Computed values

Task: estimate the r²SCAN with HSE06 band edges result for Ho on top of BAs (001) (remark: this method failed a lab check: a barrier's change between two contacts on one III–V crystal; this method failed a lab check: a barrier's change between two nitrides or other such compounds on Si or Ge; 4f levels left out).
Answer: E_c − E_F at the interface 1.14 eV and E_F − E_v at the interface 0.618 eV

Q: What does DFT-r2SCAN give for HfTa5Ni6Al6 in Cm, no. 8 (remark: the magnetic order is undecided)?
A: The highest magnetic moment on any atom is 0.34 μB, the μ_0M_s is 0.14 T, the abs((N_↑ − N_↓)/(N_↑ + N_↓)) at E_F is 11 % and the energy advantage of parallel spin alignment over the best alternative arrangement is 0.0 meV per magnetic atom.

Task: estimate the r²SCAN+rVV10 result for the cubic RbF (100)/cubic LiF (100) interface.
Answer: work of separation (WoS) 0.439 J m-2, shortest interfacial contact distance 2.02 Å and interface dipole Δ -1.23 eV

Q: What does r²SCAN+rVV10 with HSE06 band edges give for Fm-3m MgO(100) on Fm-3m CsF(100), fit 2?
A: The valence band discontinuity ΔE_v (positive if higher in MgO) is 1.54 eV and the conduction band discontinuity ΔE_c (positive if higher in MgO) is 0.891 eV.

Task: estimate the r²SCAN+rVV10 result for the cubic RbF (100)/cubic CaS (100) interface.
Answer: work of separation (WoS) 0.644 J m-2, shortest interfacial contact distance 2.56 Å and interface dipole Δ -2.70 eV

Task: estimate the r²SCAN+rVV10 result for the interface between Pt (001) and LaAlO3 (10−10) (remark: this method failed a lab check: a work of adhesion's change between two substrates).
Answer: interfacial cleavage energy 1.30 J m-2, adhesion energy W_ad (capped at twice the metal's surface energy) 1.30 J m-2 and wetting angle θ 119 °

Task: estimate the r²SCAN with HSE06 band edges result for Sr on top of BeTe (110) (remark: this method failed a lab check: a barrier's change between two contacts on one III–V crystal; this method failed a lab check: a barrier's change between two nitrides or other such compounds on Si or Ge).
Answer: E_c − E_F at the interface 1.04 eV and E_F − E_v at the interface 1.37 eV

Task: estimate the DFT-r2SCAN result for Na2AlSi3ON5 in P31.
Answer: G-modulus 107 GPa and Young's modulus 267 GPa

Task: estimate the r²SCAN+rVV10 result for the trigonal MgBe2N2 (10-11)/cubic MgO (100) interface.
Answer: work of separation (WoS) 1.70 J m-2, shortest interfacial contact distance 1.70 Å and interface dipole Δ 1.34 eV

Q: What does DFT-r2SCAN give for Hg7CdGa16O32 in P-43m?
A: The calculated band gap including spin-orbit coupling is 1.20 eV.

Task: estimate the HSE06 + SOC result for Zn0.5Cd0.5Se/MgSe0.875Te0.125 on Zn0.625Cd0.375Se(001).
Answer: conduction band discontinuity ΔE_c (positive if higher in MgSe0.875Te0.125) 0.904 eV, valence band discontinuity ΔE_v (positive if higher in Zn0.5Cd0.5Se) 0.341 eV, calculated band gap E_g of Zn0.5Cd0.5Se 1.74 eV and calculated band gap E_g of MgSe0.875Te0.125 2.99 eV

Task: estimate the r²SCAN+rVV10 result for the cubic CoSi2 (110)/cubic MgO (100) interface.
Answer: shortest interfacial contact distance 2.21 Å and interface dipole Δ 1.57 eV

Q: What does r²SCAN+rVV10 with HSE06 band edges give for the tetragonal BaMoO4 (001)/cubic CsPbCl3 (100) interface?
A: The valence band discontinuity ΔE_v (positive if higher in BaMoO4) is -2.70 eV and the conduction band discontinuity ΔE_c (positive if higher in BaMoO4) is 1.27 eV.

Q: What does r²SCAN+rVV10 give for double-layer PbF4?
A: The reversible work of separation per unit interface area is 0.425 J m-2, the interlayer shear stiffness is 35.3 GPa/nm and the spacing between the closest atomic planes of the two layers is -0.095 Å.

Task: estimate the r²SCAN+rVV10 result for the hexagonal La (0001)/orthorhombic Bi2Al4O9 (010) interface (remark: this method failed a lab check: work of separation).
Answer: work of separation (WoS) 3.32 J m-2

Task: estimate the r²SCAN+rVV10 with HSE06 band edges result for the rhombohedral Bi2Te2S (0001)/cubic Li2O (111) interface.
Answer: valence band discontinuity ΔE_v (positive if higher in Bi2Te2S) 0.141 eV and conduction band discontinuity ΔE_c (positive if higher in Bi2Te2S) -6.29 eV